DFT results

Crystal	Theory	Result
gas-phase ligand exchange Hf(N(CH3)2)3Cp + BH3 → HfH(N(CH3)2)2Cp + BH2N(CH3)2	ωB97X-D3(BJ)	entropy of the singlet transition state for step 2 of 2 relative to the separated reactants at 298 K and 1 bar -185.7 J/(mol K); ΔZPE‡ relative to separated reactants (singlet path, step 2 of 2) 21.1 kJ mol⁻¹
insertion channel of the gas-phase SiF₂ + MoOCl₃ reaction leading to MoO(SiClF₂)Cl₂	ωB97X-D3(BJ)	transition-state entropy at 298 K and 1 bar (relative to the separated reactants, doublet path, step 2 of 2) -185.2 J/(mol K); zero-point contribution to the transition-state enthalpy (relative to the separated reactants, doublet path, step 2 of 2) 7.2 kJ/mol
the gas-phase ligand exchange Rh(EtCp)(CO)2 + AlH3 → RhH(CO)2 + AlH2(EtCp)	ωB97X-D3(BJ)	entropy of the singlet transition state for step 2 of 2 relative to the separated reactants at 298 K and 1 bar -159.9 J/(mol K); ΔZPE‡ relative to separated reactants (singlet path, step 2 of 2) 6.9 kJ mol⁻¹
vapor-phase conversion of PtHCl(CO)₂ and SiH₄ into PtH₂(CO)₂ and SiH₃Cl by exchange of ligands	ωB97X-D3(BJ)	entropy of the singlet transition state for step 2 of 2 relative to the separated reactants at 298 K and 1 bar -118.1 J/(mol K); ΔZPE‡ relative to separated reactants (singlet path, step 2 of 2) 0.7 kJ mol⁻¹
gas-phase protolysis Ru(C2H5)Cp(CO)2 + H2O2 → Ru(OOH)Cp(CO)2 + C2H6	ωB97X-D3(BJ)	entropy of the singlet transition state for step 1 of 2 relative to the separated reactants at 298 K and 1 bar -159.4 J/(mol K); ΔZPE‡ relative to separated reactants (singlet path, step 1 of 2) -10.1 kJ mol⁻¹
protolytic elimination of HBr from Ta(NH₂)Br₄ + NH₃ to form Ta(NH₂)₂Br₃ in the gas phase	ωB97X-D3(BJ)	entropy of the singlet transition state for step 1 of 2 relative to the separated reactants at 298 K and 1 bar -153.1 J/(mol K); ΔZPE‡ relative to separated reactants (singlet path, step 1 of 2) 6.2 kJ mol⁻¹